DFT results

Within HSE06+D3, hcp argon in No. 194 (remark: doubtful: two programs disagree under rVV10) is found to have a volume of 43.6 Å³/atom.
ScV$_2$B$_6$ in No. 191 was studied in SevenNet-l3i5 (machine-learned potential), where its volume equals 8.4 Å³/atom.
Within HSE06, CuCdGaS$_3$ in No. 8 is found to have a volume of 21.0 Å³/atom.
CoPt2Pd2 in I4/mmm (at 5 GPa) was studied in PBEsol, where its volume equals 13.7 Å³/atom.
chalcopyrite CdSiAs2 in I-42d was studied in rMS-RPBEl, where its volume equals 24.4 Å³/atom.
Within r2SCAN, HfTiW$_2$C$_3$ in No. 8 is found to have a volume of 12.0 Å³/atom.
Zr$_4$Pd$_5$In in No. 123 was studied in PBEsol, where its volume equals 18.0 Å³/atom.
Within r²SCAN+D3(BJ), CS$_2$ (carbon disulphide) in No. 136 (under 1.5 GPa) is found to have a volume of 22.9 Å³/atom.